DFT results

formula; case; theory; remark; Zr 3d5/2 binding energy shift relative to the substrate peak [eV]
bare m-ZrO2(-111) surface; "surface Zr atom (bonded to 6 O, and to O of the adsorbate; 1.3 Å below the adsorbate-free surface's top heavy atom) beside intact adsorbed CO2, surface coverage 0.75 nm⁻²"; HSE06 ΔSCF on r2SCAN+rVV10 geometries; "its lab check passed, but had no case like this; less sure for a transition metal in a compound"; 0.10